Simulation summary

With SevenNet-0 (machine-learned potential), we obtain for In2NiCo5 (I4/mmm) a V/N of 13 Å3/atom.
Calculations on Sc substituting for Zr (6-fold site) in Zr10FeSb5 (C2) (1 in 20) with HSE06 (remark: doubtful: it includes the strain energy of another functional's geometry) yield a substitutional energy of -0.1 eV.
Calculations on a neutral vacancy on the I sublattice (V_I) (site 1 of 3) in KRb4I5 (Immm) (supercell size: 30 atoms) with DD-r2SCANH yield a computed maximum gap around the Fermi energy of 4.224 eV, a computed HOMO-LUMO energy gap ΔEHL of 1.640 eV, a total spin magnetic moment of the cell of 1 μ_B and a largest local spin magnetic moment μ_spin of 0.025 μ_B.
Calculations on an AlCuFe(100) slab (P4/nmm) (film thickness 4.4 Å) with r2SCAN yield a nearest-neighbor distance averaged over all atoms of 2.444 Å, a slab thickness between the outermost nuclei of 3.006 Å and a shortest interatomic contact of 2.364 Å.
Calculations on a half-Heusler PbAuHo(110) slab (film thickness 4.8 Å) with PBEsol yield a surface formation energy of 1.0 J/m2.
Calculations on a neutral Na vacancy (site 1 of 2) in Na2CdGeSe4 (I-4) (32-atom cell) with r2SCAN (remark: doubtful: the moment doesn't fit the electron count, so bands are partly filled on this k-mesh) yield a total spin magnetic moment of the cell of 0.745 μ_B and a largest local spin magnetic moment μ_spin of 0.039 μ_B.
With PBEsol, we obtain for a neutral S-on-Se antisite (S_Se) (site 2 of 3) in Pb5Mg2S4Se3 (R3m) (42-site supercell, all Δμ = 0 relative to the elemental phases) (remark: doubtful: it relaxed to a cell whose proportions differ from the given one's by over 8%) a defect formation energy of -0.2 eV.
With r2SCAN, we obtain for a Nb5Te(010) slab (Cmmm) (film thickness 6.9 Å) a work function of 4.8 eV.
With r2SCAN, we obtain for MgZnGaAl2 (I4mm) an a of 3.989 Å and a unit cell dimension c of 11.30 Å.
Calculations on CaSr2BaO4 (P4/mmm) with HSE12 yield a computed E_gap of 4.3 eV.
Calculations on Sr substituting for La (Sr_La) (next to 3 As and 3 Se) in La8As4PSe3 (R-3m) (substituted fraction x = 1/16) with PET-OMAD-S (machine-learned potential) yield a substitutional energy of 0.0 eV.
With PBEsol, we obtain for a RuCs4O4(001) slab (I4/m) (film thickness 5.9 Å) (remark: not the ground state) a CBM depth below vacuum of 1.3 eV.